r2SCAN with HSE06 band edges run on monoclinic Bi6HfO8(PO4)2 (space group C2), O_i center, in the growth that favours it most finished: energy of formation for net charge +2 with the electron chemical potential at the VBM = 0.74 eV
r2SCAN+rVV10 run on orthorhombic Ba3Cu (space group Cmcm) finished: magnetization M = 0.00 Bohr magnetons per atom
HSE06 run on tetragonal NaLi3SiO4 (space group I41/a), V_O center, site 16f at 0.1 0.41 0.45 (remark: further charges may be stable) finished: (2+/0) CTL above the VBM = 3.65 eV, (2+/0) CTL below the CBM = 2.82 eV
HSE06 run on orthorhombic Ca4BiSe2 (space group Cmcm) finished: computed Eg (direct) = 0.89 eV, computed energy gap including spin-orbit interaction = 0.62 eV
r2SCAN with HSE06 band edges run on Bi4Ge3O12 (space group I-43d), Ge vacancy, in the growth that favours it most finished: ΔHf (EF = E_VBM + Eg/2) = 2.82 eV
r2SCAN run on CaCu5-type LaCo5 (space group P6/mmm) finished: enthalpy of formation = 0.04 eV per atom
DD-RSH-CAM run on orthorhombic BaTiO3 (space group C2221), Nb_Ti center, site 4a at 0.03 0 0 (remark: further charges may be stable) finished: (+/0) CTL below the CBM = 0.39 eV
r2SCAN shifted to the HSE06 gap run on orthorhombic Na2AuAs (space group Cmcm) finished: coefficient of direct absorption for 589 nm light = 19 per μm
r2SCAN run on tetragonal Cr4Fe5 (space group I4/mmm) finished: E_above_hull = 182 meV/atom, mass density = 7.52 g/cm^3
r2SCAN run on orthorhombic LuCuS2 (space group Pnma) finished: polaron-renormalized hole effective mass = 1.2 m₀
r2SCAN run on monoclinic CaAuScSe3 (space group P21/m), Mössbauer hyperfine parameters of 197Au finished: Au quadrupole splitting = 2.09 mm/s, gold electric field gradient (Vzz) = 19.6 ×10²¹ V/m², electric field gradient asymmetry η at the gold nucleus = 0.14
r2SCAN+rVV10 run on rhombohedral Rb6OCl3 (space group R-3c) finished: Rb 4p orbital occupancy per atom = 5.9, normalized first moment of the occupied Rb 4p projected density of states about the VBM = -12.76 eV, O 2p orbital occupancy per atom = 5.4, normalized first moment of the occupied O 2p projected density of states about the VBM = -1.60 eV, Cl 3p orbital occupancy per atom = 5.7, normalized first moment of the occupied Cl 3p projected density of states about the VBM = -5.16 eV
r2SCAN run on orthorhombic Zr3PdS (space group Cmcm) finished: position of the lowest plasmon resonance = 15.03 eV
r2SCAN + spin-orbit coupling run on monoclinic MnInCl6 (space group C2) finished: MAE per unit volume = 0.0054 MJ/m³, MAE = 0.0067 meV per magnetic atom
BLYP run on hexagonal ZrCl3 (space group P63/mcm) (remark: it relaxed far from the starting structure) finished: enthalpy of formation = -1.88 eV per atom; vs experimental value: ZrCl3 (ZrI3 type): formation enthalpy = -710 kJ/mol, or -1.84 eV/atom
r2SCAN run on Ba4In3Sn (space group Pmm2), 119Sn Mössbauer spectrum finished: tin isomer shift referenced to SnO2 or CaSnO3 = 1.98 mm/s, Sn quadrupole splitting = 0.99 mm/s, tin electric field gradient (Vzz) = -10.6 ×10²¹ V/m², electric field gradient asymmetry η at the tin nucleus = 0.90
r2SCAN run on rhombohedral K3CaIrO6 (space group R-3c) finished: spin-wave exchange stiffness D = 159 meV Å², exchange stiffness A = 0.72 pJ/m
r2SCAN + spin-orbit coupling run on ScCo (space group Cmcm) finished: m_orb(Sc) for M ∥ [1 −0.09 0] = -0.003 μB, m_orb(Co) for M ∥ [1 −0.09 0] = 0.051 μB
r2SCAN+rVV10 run on P21/c MoO2(100) on Fd-3m ZnAl2O4(111) finished: interface dipole potential step ΔV = -2.22 eV
r2SCAN run on rhombohedral AgAu4Zn2Si (space group R-3m) finished: silver electric field gradient (Vzz) = 0.77 ×10²¹ V/m²
r2SCAN run on orthorhombic KSrVO4 (space group P212121), at 600 K finished: phonon thermal conductivity along the a axis = 1.1 W/(m·K)
r2SCAN with HSE06 band edges run on monoclinic YNbO4, W_Nb center, in the growth that favours it most finished: energy of formation for net charge +1 with the electron chemical potential at the VBM = -3.65 eV, energy of formation for net charge 0 with the electron chemical potential at the VBM = 0.44 eV, energy of formation for net charge -1 with the electron chemical potential at the VBM = 5.20 eV
r2SCAN+rVV10 shifted to the HSE06 gap run on CsCm2Br6 (space group P-31m) finished: photovoltaic efficiency limit of a 0.5 μm film from direct optical transitions = 11.3 %
r2SCAN run on Ti0.8Si0.2O1.71N0.19 gate dielectric on 4H-SiC (remark: a learned potential made the glass) finished: gate dielectric density = 2.938 g/cm^3, insulator ε∞ = 4.017